Simulation summary

| compound | symmetry | case | method | electron affinity [eV] |
|---|---|---|---|---|
| Ca2GaRuO6 | P21/c | (10-1) surface, ending in 2 O over O, from the bulk band edges | DFT (r2SCAN) | 4.69 |
| monoclinic Zn6Ba3Si4TeO20 | C2/m, monoclinic | (0 1 0) facet, outermost layer Zn, subsurface 2 O, from the bulk band edges | DFT (r2SCAN) | 1.96 |
| orthorhombic InAg2SbS4 | Pmn2_1, orthorhombic | (0 1 0) facet, outermost layer Ag2S2, subsurface Sb, from the bulk band edges | hybrid DFT (HSE06) | 4.28 |
| BaSi2O4(OH)2·2H2O | P21/c | (001) surface, ending in H (out of O3H) over O (out of SiOH), H, SiH (out of SiOH), H, 3 O (out of O3H) and BaO, from the bulk band edges | DFT (r2SCAN) | 1.35 |